Computed values

Calculations on monoclinic AlGa2N3 in Cc (-0.5% [100] uniaxial strain) with PET-OMat-S (machine-learned potential) yield an energy relative to the unstrained cell of 0.260 meV/atom and a uniaxial stress, positive in tension of -1.462 GPa. Calculations on orthorhombic ordered W0.25Mo0.75Te2 in Imm2 (ε = +2.4% along [010], all other strain components zero) with rev-vdW-DF2 yield an energy relative to the unstrained cell of 1.652 meV/atom and a uniaxial stress, positive in tension of 0.902 GPa. With GGA-PBEsol, we obtain for beta-Ge3N4 in P63/m (+3% biaxial strain in the (0001) plane) an energy relative to the unstrained cell of 27.40 meV/atom and a mean in-plane stress, positive in tension of 11.37 GPa. With GGA-PBE, we obtain for tetragonal LaAgTa2O7 in I-4m2 (ε = +2% along [110], all other strain components zero) an energy relative to the unstrained cell of 3.374 meV/atom and a uniaxial stress, positive in tension of 4.026 GPa. With GGA-PBEsol, we obtain for tetragonal Na2SrGeS4 in I-42m (+1.5% [001] uniaxial strain) an energy relative to the unstrained cell of 0.687 meV/atom and a uniaxial stress, positive in tension of 0.732 GPa. Calculations on orthorhombic Sr2HfTiO6 in Pmm2 (ε = +2% along [010], all other strain components zero) with GGA-PBEsol yield an energy relative to the unstrained cell of 4.796 meV/atom and a uniaxial stress, positive in tension of 6.135 GPa. Calculations on orthorhombic VNbO4 in Cmmm (-2% (100) biaxial strain) with MACE-MPA-0 (machine-learned potential) yield an energy relative to the unstrained cell of 12.13 meV/atom and a mean in-plane stress, positive in tension of -8.769 GPa. With rigid-ion Morse (force field), we obtain for cuprite Cu2O (-1.5% [111] uniaxial strain) an energy relative to the unstrained cell of 0.532 meV/atom and a uniaxial stress, positive in tension of -0.879 GPa.